With MGGAC, we obtain for Pb3S2Se (P21/m) a calculated minimum direct band gap of 0.801 eV.
With HSE06, we obtain for the (11-20) facet of Sn2SrTe3 (P-3m1, No. 164) (6.8 Å thick film) a calculated minimum direct band gap of 0.711 eV.
With r2SCAN, we obtain for the (11-20) facet of GaBN2 (P3m1, No. 156) (8.6 Å thick film) a calculated minimum direct band gap of 2.442 eV.
Calculations on the (110) facet of zircon-type HfSiO4 (7.0 Å thick film) with PBE0@PBE yield a calculated minimum direct band gap of 6.863 eV.